Computed values

1. Cs2ZnSn3Se8 [P212121]: DFT-r2SCAN E_coh 3.15 eV per atom
2. Bi7O5F11 [#5]: r2SCAN+rVV10 E_coh 4.07 eV per atom
3. ScMn2 Laves phase: r2SCAN+rVV10 E_coh 3.85 eV per atom
4. scheelite strontium tungstate, r2SCAN-optimized structure: RPA E_coh 6.11 eV per atom